Calculated properties

Compound & Symmetry & Case & Theory & Result \\
\hline
monoclinic YbSb2O4Cl & P21/c & - & DFT (r2SCAN) & largest atomic moment 0.90 μB; magnetisation 0.00 T; lead of parallel spins over the best other order -1 meV per magnetic atom \\
CsRbF2 & Fm-3m & - & r²SCAN+rVV10 & net magnetic moment 0.00 μB per atom \\
La$_{2}$IrO$_{6}$ & P$\bar{3}$, #147 & - & DFT (r2SCAN) & volume 12.5 Å³ per atom \\
KBiPt$_{2}$O$_{6}$ & C2/m, #12 & - & hybrid DFT (HSE06) & calculated least direct gap 1.61 eV \\
Hg$_{3}$BeTe$_{2}$Cl$_{4}$ & P6$_{3}$mc, #186 & - & hybrid DFT (HSE06) & calculated band gap 4.16 eV \\
TiRuP & Pnma, #62 & spin polarization neglected & DFT (r2SCAN) & density 7.27 g/cm³; cohesive energy 5.90 eV/atom; states at Fermi level 0.72 per eV per atom \\
LiCuThSe3 & Cmcm & - & hybrid DFT (HSE06) & calculated least direct gap 2.72 eV; density 5.55 g/cm³; energy above competing phases 10 meV/atom \\
Co2SbO6 & P-31m & - & r²SCAN+U & density 6.55 g/cm³; energy above competing phases 111 meV/atom \\
Hf$_{7}$W$_{2}$C$_{8}$ & P$\bar{3}$m1, #164 & spin polarization neglected & DFT (r2SCAN) & volume 12.4 Å³ per atom \\
Hf$_{2}$ZrTi$_{6}$ & P6/mmm, #191 & - & DFT (r2SCAN) & formation energy 0.01 eV per atom \\
AgCrOF$_{5}$ & Cm, #8 & - & hybrid DFT (HSE06) & calculated band gap 2.13 eV \\
Cd$_{2}$MnUO$_{6}$ & C2/c, #15 & - & r²SCAN+U & volume 14.2 Å³ per atom \\